DFT results

[r2SCAN+rVV10] Ba5YSe6 (C2/m, monoclinic): mean Bader effective charge Q_B of Ba = 1.37 e, mean Bader effective charge Q_B of Y = 1.94 e, mean Bader effective charge Q_B of Se = -1.46 e
[r²SCAN] K2AgBiF6 (P2_1/c, monoclinic): V/N = 18.0 Å³/atom
[r2SCAN+rVV10] pentafluorophenylsilver (AgC6F5) (Cmcm, orthorhombic): electron density-of-states effective mass = 5.4 m_e, effective density of states in the conduction band at 300 K = 3.2e+20 per cm³, energy of the next conduction band above the lowest one = 0.00 eV, hole eff. mass = 1.0 m_e, valence-band density-of-states effective mass = 1.5 m_e, effective valence band density of states (300 K) = 4.8e+19 per cm³
[r2SCAN+U shifted to the HSE06 gap] CoAm2(SO4)2(TeO3)2 (P-1, triclinic): direct-transition absorption onset at α = 1 × 10⁴ cm⁻¹ = 3.21 eV, theoretical offset of the absorption onset above the band gap = 0.00 eV, direct-transition absorption onset at α = 10 × 10⁴ cm⁻¹ = 6.15 eV, α at 589 nm (direct transitions only) = 0.00 per μm, photovoltaic efficiency limit of a 0.5 μm film from direct optical transitions = 2.0 %